Compound & Space group & Functional & Bulk modulus B [GPa] \\
\hline
Ti₂NbWC₃ & Cm & PET-OMat-S (machine-learned potential) & 228 \\
Ag₃In₂ & P3̄m1 & MACE-MPA-0 (machine-learned potential) & 57 \\